Computed values

Formula	Symmetry	Theory	Theoretical band-gap energy [eV]
Sn3Se2Te	C2/c	r2SCAN+rVV10	0.00
V2HfBaO8	P-3m1	DFT-HSE06	4.78